Simulation summary

## HfMn4In (F-43m, #216)
PBEsol+DMFT results
highest long-lived on-site d-electron moment in the paramagnetic (PM) phase: 0.993 μ_B
max. d-shell μ_inst: 2.251 μ_B

## Ti3InN (Cmmm, #65), As_N, 1 out of 6
r2SCAN results
D(E) averaged from about 0.4 eV below to about 0.4 eV above EF: 0.657 states/eV per atom

## Ba5Ga2Al3Sn (P-6m2, #187)
LDA results
remark: doubtful
D(E) averaged from about 0.4 eV below to about 0.4 eV above EF: 0.427 states/eV per atom

## VOCl (Pmmn, #59), 2D sheet, 2-layer slab
r2SCAN+D3(BJ) results
net magnetization: 0.67 Bohr magnetons per atom

## SrMgPdSi2 (I-4m2, #119), (100) surface plane, 6.3 Å thick
r2SCAN results
D(E) averaged from about 0.2 eV below to about 0.2 eV above EF: 0.377 states/eV per atom

## TiB (Pnma, #62), Br_B, 1 out of 16
PBEsol results
D(E) averaged from about 0.4 eV below to about 0.4 eV above EF: 0.491 states/eV per atom

## Ir2CoNiAl4 (P4/mmm), Fe substituting for Ni, 1 in 4
r2SCAN results
D(E) averaged from about 0.4 eV below to about 0.4 eV above EF: 0.267 states/eV per atom
near-EF spin polarization: 30.26 %
net spin magnetic moment per cell: 3.607 μ_B
maximum local spin moment: 1.021 μ_B

## Ga4TeS3 (Cm, #8), 2D sheet, 1L
HISS+SOC results
remark: doubtful
electron affinity χ: 3.32 eV

## Nb2AlC MAX phase, Ge_C, 1 out of 8
optB88-vdW results
remark: doubtful: it includes the strain energy of another functional's geometry
substitution energy: 4.43 eV

## RhZnSn (F-43m, #216), Rh_Zn⁰, 24 atoms per supercell, pure elements as reference
PET-OMAD-S (machine-learned potential) results
defect formation enthalpy ΔHf: 0.64 eV

## Tm2Pd2In (P4/mbm, #127), (100) surface plane, 3.8 Å thick
PBEsol results
work function φ: 2.97 eV

## Rb2TlBr3 (Immm), (001) surface, 7.2 Å film
PBEsol results
electron affinity χ: 1.30 eV

## CdSnZnO3 (P2_1/m, #11), Cu_Zn, 1 out of 4
BLYP+D3 results
substitution energy: 2.29 eV

## TaIrZn2 (I-4m2)
PBEsol results
average volume per atom: 14.6 A^3/atom

## Pt2Cu (P3m1), neutral Pt vacancy (site 1 of 4), 36-atom cell, Pt-rich
r2SCAN+SOC results
remark: doubtful: it includes the strain energy of another functional's geometry
defect formation enthalpy ΔHf: 1.33 eV

## Li6AsSb (P-6m2, #187), (11-20) surface plane, 4.5 Å thick
r2SCAN results
surface energy σ: 0.52 J/m2

## CsVS2O8 (P-3)
PBEsol results
unit-cell parameter a: 4.893 Å
c: 8.784 Å

## IrNi3CuAl5 (P4mm), (110) surface, 8.2 Å film
LDA results
work function φ: 4.83 eV

## Y2CoAl (P4/mmm, #123), (110) surface plane, 4.8 Å thick
WC results
net magnetization: 0.12 Bohr magnetons per atom

## B8P2As2Bi3Sb (Pm, #6)
r2SCAN results
average volume per atom: 16.2 A^3/atom

## AlNbO4 (I4_1md, #109)
SevenNet-0 (machine-learned potential) results
average volume per atom: 10.7 A^3/atom

## V2SnO6 (P-31m, #162), (11-20) surface plane, 9.7 Å thick
HSE06 results
electron affinity χ: 5.05 eV

## Fe4Pt3Pd (P4/mmm, #123), H_i⁰, 32 atoms per supercell, pure elements as reference
PET-OMat-S (machine-learned potential) results
defect formation enthalpy ΔHf: 0.22 eV

## Hg2SSe (I-42d), (110) surface, 10.6 Å film
r2SCAN results
theoretical band gap Eg: 0.65 eV

## ScMnSi (P4/nmm, #129)
HISS results
remark: doubtful
average volume per atom: 17.8 A^3/atom

## ScTi5N6 (C2/m, #12), S_N (site 2 of 2), 1 out of 24
PBEsol results
D(E) averaged from about 0.4 eV below to about 0.4 eV above EF: 0.385 states/eV per atom

## Cs4LiAg3Ti2Te8 (C2)
r2SCAN results
remark: doubtful: it includes the strain energy of another functional's geometry
formation energy referenced to the C222 phases of Cs2Li2TiTe4 and Cs2Ag2TiTe4: 0.414 meV per atom

## NbMo11Al4 (Amm2, #38)
BEEF-vdW results
D(E) averaged from about 0.4 eV below to about 0.4 eV above EF: 0.436 states/eV per atom

## LaY3Lu4O12 (Pm, #6)
HSEsol results
theoretical band gap Eg: 6.16 eV

## In2NAs (Pmc21), (110) surface, 16.9 Å film
PBEsol results
IP: 4.93 eV

## EuCuGa3 (I4mm, #107), (100) surface plane, 4.2 Å thick
HISS results
remark: not the ground state
near-EF spin polarization: -27.25 %
maximum local spin moment: 7.030 μ_B

## Fr2Se, film, in (110) orientation,, thickness ~15 Å, K replacing the outermost Fr atoms
r2SCAN results
theoretical band gap Eg: 1.54 eV